Simulation summary

B3LYP-D4/C-PCM run on the first intermediate in the aqueous cleavage of the Ge-Ge bond of Ge(GeH3)(OH)2-GeH3 (a cluster model of germanium) by F⁻, 4 further explicit waters, etchant at 1 mol/L, associative path; at this point: adduct finished: Ge-Ge distance (bond to the leaving group) = 2.442 Å, Ge-F distance (new bond) = 2.178 Å, angle between the new bond and the bond to the leaving group = 86 degrees
B3LYP-D4/C-PCM run on the first transition state in the aqueous cleavage of the Ge-Ge bond of Ge(GeH3)(OH)2-GeH3 (a cluster model of germanium) by OH⁻, 4 further explicit waters, etchant at 1 mol/L, associative path; at this point: Ge-O forms and H transfer finished: Ge-Ge distance (bond to the leaving group) = 2.437 Å, magnitude of the imaginary frequency = 869 cm-1, Ge-O distance (forming bond) = 2.813 Å, angle between the forming bond and the bond to the leaving group = 75 degrees